Calculated properties

Fr2LiLuCl6 in Fm-3m; r²SCAN+rVV10; energy above the convex hull: 0.0 meV/atom; density: 4.97 g/cm³; formation enthalpy with spin-orbit coupling: -2.484 eV/atom
Cm2MoN4 in Fddd; r2SCAN; main component V_zz of the EFG tensor at Mo: -10.9 ×10²¹ V/m²; EFG asymmetry parameter η at the Mo site: 0.89; abs(C_Q) for Mo: 5.78 MHz; position of the highest-frequency peak in the molybdenum NQR spectrum: 1.56 MHz; main component V_zz of the EFG tensor at N: -1.84 ×10²¹ V/m²; EFG asymmetry parameter η at the N site: 0.94
TiFe3Co4 in Pmmm; r2SCAN; magnetic moment per atom: 1.9 μB/atom
LiBiB2O5 in C2/c; r²SCAN shifted to the HSE06 gap with spin–orbit coupling; photon energy hν at the 1 per micron onset of direct absorption: 4.66 eV; theoretical E_onset − E_g: 0.28 eV; photon energy hν at the 10 per micron onset of direct absorption: 4.88 eV; α_direct at λ = 589 nm: 0.00 per μm; ideal solar cell efficiency for a 0.5 μm thick absorber with direct absorption only: 0.0 %
Sr3Ni2P3 in Cmcm; r2SCAN; cell volume per atom: 21 Å3/atom
Li2NpF8 in I4/mmm; r2SCAN; μ_0M_s: 0.087 T
C6H10N2S2 in C2/c; r²SCAN+rVV10; elastic constant C46: 0.2 GPa
SrMgIn6 in P4/mmm; r2SCAN; free-carrier plasma frequency: 5.17 eV; root mean square (RMS) electron velocity on the Fermi surface: 9.08 ×10⁵ m/s; resistivity–mean free path product (ρλ): 17.6 ×10⁻¹⁶ Ω m²; smallest principal plasma frequency: 4.68 eV; plasma frequency along the direction where it is highest: 5.40 eV; figure of merit ρλ along the optimal transport axis: 17.0 ×10⁻¹⁶ Ω m²
YAu8Al2 in C2/m; r2SCAN; density of states at the Fermi energy including spin-orbit interaction: 0.27 per eV per atom
NiPt3B2 in Pm; r2SCAN; CIE L*: 73; CIELAB a*: 0.00; color parameter b*: 1; CIELAB chroma: 1
C15H12ClN3O in P-1; HSE06; theoretical energy band gap: 3.9 eV
Y4RhCu3 in Pmm2; r2SCAN; free-carrier plasma frequency: 3.37 eV; root mean square (RMS) electron velocity on the Fermi surface: 4.00 ×10⁵ m/s; resistivity–mean free path product (ρλ): 18.6 ×10⁻¹⁶ Ω m²; smallest principal plasma frequency: 2.29 eV; plasma frequency along the direction where it is highest: 3.92 eV; figure of merit ρλ along the optimal transport axis: 14.4 ×10⁻¹⁶ Ω m²